Computed values

[hybrid DFT (HSE06)] K4HF3 (Pm-3m): formation energy = -2.15 eV per atom
[SevenNet-0 (machine-learned potential)] BaRhF6 (R-3m): formation energy = -2.45 eV per atom
[DFT (PBEsol)] YAgAl (#194): formation energy = -0.43 eV per atom
[DFT (PBEsol)] In3Ga3PSb5 (Pm): formation energy = -0.10 eV per atom
[AM05] CaGa2Te4 (#66): formation energy = -0.69 eV per atom
[DFT (r2SCAN)] RhPt5Cu4 (#123): formation energy = -0.13 eV per atom
[hybrid DFT (HSE06)] hexagonal zirconium(II) oxide (#189) (remark: doubtful: it includes the strain energy of another functional's geometry): formation energy = -2.83 eV per atom
[r2SCAN+rVV10] PbBiSbTe4 (#11): formation energy = -0.28 eV per atom